Calculated properties

| Compound | Symmetry | Functional | Shear modulus (Hill average) [GPa] | Young's modulus (Hill average) [GPa] | Elastic constant C11 [GPa] | Elastic constant C12 [GPa] | Elastic constant C13 [GPa] | Elastic constant C33 [GPa] |
|---|---|---|---|---|---|---|---|---|
| NbIr₄Al₅ | P4/mmm | PET-OMat-S (machine-learned potential) | 104.7 | 267.8 | 353.1 | 115.2 | 149.6 | 282.0 |